SnCuO2 in P4mm / SCAN (remark: doubtful: it includes the strain energy of another functional's geometry) / formation energy: -0.92 eV per atom